Simulation summary

At the r2SCAN+U level, Ca₄FeO₅ in Cm shows a magnetic moment per atom of 0.00 μB/atom.
According to DFT-HSE06, Li4NF in R-3m has a magnetic moment per atom of 0.00 μB/atom.
At the DFT-r2SCAN level, TaNi5IrSi in P4/mmm shows a formation energy from the elements of -0.42 eV/atom.
According to a learned potential, on a structure that the potential relaxed and DFT didn't, TiVBr6 in P42/m has a volume of the MLFF-optimized structure without DFT optimization of 28.53 Å3/atom, a formation energy from a machine-learning potential on its own relaxed structure without DFT relaxation of -1.211 eV/atom and a MLIP energy above competing phases (MLIP-relaxed structure, no DFT relaxation) of 21 meV/atom.
According to DFT-r2SCAN, SrOs₂O₆ in P-31m has a theoretical band-gap energy of 1.11 eV.
According to DFT-r2SCAN, LiMnAs in P4/nmm has a magnetic moment per atom of 0.00 μB/atom.
According to DFT-r2SCAN, marcasite-type OsTe₂ has a formation energy from the elements of -0.15 eV/atom.
At the DFT-r2SCAN level, LiTbO₂ in R-3m shows a crystal density of 6.62 g/cm^3 and a decomposition energy ΔEd (compound minus competing phases) of 111 meV/atom.
According to vdW-DF-cx, beta-SnSe in Cmcm has a magnetic moment per atom of 0.00 μB/atom.
According to DFT-r2SCAN, Li₂Cu₃Zn in R-3m has a theoretical band-gap energy of 0.00 eV.
At the r2SCAN+rVV10 level, Mg₂TiO₃(TeO₃) in R-3 shows a volume of 12.4 Å3/atom.
According to DFT-r2SCAN, Cs₂FeAuF₆ in P4/mmm has a r2SCAN saturation magnetization μ_0M_s of 0.00 T.
According to DFT-r2SCAN, LiCoMnO₄ in Imma has a highest magnetic moment on any atom of 2.54 μ_B, a magnetization of 0.00 T and an E(lowest non-FM order) − E(FM) of -1 meV per magnetic atom.
At the rev-vdW-DF2 level, CaBi₂Te₄ in R-3m shows a formation energy from the elements of -0.62 eV/atom.
At the DFT-r2SCAN level, Co5Mo7N12 in P-31m (remark: the magnetic order is undecided) shows a highest magnetic moment on any atom of 2.29 μ_B, a magnetization of 0.15 T, a magnitude of the spin polarisation P at the Fermi energy of 58 % and an E(lowest non-FM order) − E(FM) of -18.6 meV per magnetic atom.
At the r2SCAN+D4 level, Lu₂Mo₃O₁₂ in Fmm2 shows a formation energy from the elements of -2.64 eV/atom.
At the DFT-r2SCAN level, LiMoF₆ in Fm-3m shows a formation energy from the elements of -2.85 eV/atom.
According to DFT-r2SCAN, Bi₃O₃(OH)Cl₂ in P1 has a crystal density of 6.55 g/cm^3, a decomposition energy ΔEd (compound minus competing phases) of 64 meV/atom and a cohesion energy of 3.59 eV/atom.
According to DFT-r2SCAN, KNa₅O₃ in I-4m2 has a crystal density of 2.46 g/cm^3, a decomposition energy ΔEd (compound minus competing phases) of 48 meV/atom and a cohesion energy of 2.92 eV/atom.
At the DFT-r2SCAN level, A15 Ta₃Au in Pm-3n shows a highest magnetic moment on any atom of 0.07 μ_B, a magnetization of 0.07 T, a magnitude of the spin polarisation P at the Fermi energy of 2 % and an E(lowest non-FM order) − E(FM) of 1 meV per magnetic atom.
At the DFT-HSE06 level, RbBaLuF₆ in P-6 shows a magnetic moment per atom of 0.00 μB/atom.
According to DFT-r2SCAN, Ti₂TaMnOs₄ in I4/mmm has a highest magnetic moment on any atom of 3.57 μ_B, a magnetization of 0.37 T, a magnitude of the spin polarisation P at the Fermi energy of 39 % and an E(lowest non-FM order) − E(FM) of 118 meV per magnetic atom.
At the DFT-r2SCAN level, CsYNb₂O₇ in Amm2 shows a volume of 15.6 Å3/atom.
At the r2SCAN+rVV10 level, Ag₂HgI₄ in I-4 shows a crystal density of 6.03 g/cm^3, a decomposition energy ΔEd (compound minus competing phases) of 5 meV/atom and a cohesion energy of 2.13 eV/atom. In experiments on it, the density is 6.02 g/cm³.